{"compound": "tetragonal Al8Cu4Dy", "space_group": "I4/mmm", "method": "r²SCAN", "volume [Å³ per atom]": 14.9}
{"compound": "tetragonal K2TeBr2Cl4", "space_group": "I4/m", "system": "(101) surface", "method": "r²SCAN+rVV10", "ionization potential [eV]": 6.34}
{"compound": "rhombohedral Zr5Sc2O13", "space_group": "R3", "lab value": "Zr5Sc2O13 (R-3): density 5.42 g/cm³", "method": "r²SCAN", "density [g/cm³]": 5.45, "energy above competing phases [meV/atom]": 38, "cohesive energy [eV/atom]": 7.40}
{"compound": "orthorhombic HfCaO3", "space_group": "Pnma", "method": "HSE", "calculated least direct gap [eV]": 6.15, "calculated band gap with spin-orbit coupling [eV]": 6.09, "density [g/cm³]": 6.96, "energy above competing phases [meV/atom]": -34}